{"formula": "H_i near the SiO2/Si-strained Si0.75Ge0.25(110) interface", "case": "0.1 Å into the Si0.75Ge0.25 from interface 2, 2 Si neighbours at charge +1, 1 Si at charge -1", "xc": "r2SCAN", "remark": "one site in one model; a metastable level in HSE06; the same calculation in HSE06 missed its lab check", "Fermi level position above the Si0.75Ge0.25 VBM where the stable charge state changes between 0 and -1 [eV]": 0.07}
{"formula": "H interstitial near the interface between HfO2/SiO2 and Si0.75Ge0.25(001) strained to Si", "case": "6.6 Å from interface 4 on the Si0.75Ge0.25 side, bottom Si0.75Ge0.25(001) surface in contact with SiO2, bound to 2 Si in the +1 charge state and 1 Si in the -1 state", "xc": "HISS", "remark": "one site in one model; the same calculation in HSE06 missed its lab check", "Fermi level position above the Si0.75Ge0.25 VBM where the stable charge state changes between +1 and -1 [eV]": 0.76}
{"formula": "Si vacancy (V_Si) near the interface of a coherent Si0.75Ge0.25 film on Si(001)", "case": "7.6 Å into Si0.75Ge0.25 from interface 1, local environment 1 Ge + 3 Si", "xc": "HSE06", "remark": "one site in one model; this method missed its lab check", "Fermi level position above the Si0.75Ge0.25 VBM where the stable charge state changes between 0 and -1 [eV]": 0.57, "EC − Et (0/-1, Si0.75Ge0.25) [eV]": 0.34, "defect level (0/-1) above EV of silicon [eV]": 0.83, "energy from the 0/-1 defect level up to the conduction band minimum of silicon [eV]": 0.29, "Fermi level position above the Si0.75Ge0.25 VBM where the stable charge state changes between -1 and -2 [eV]": 0.75, "EC − Et (-1/-2, Si0.75Ge0.25) [eV]": 0.16}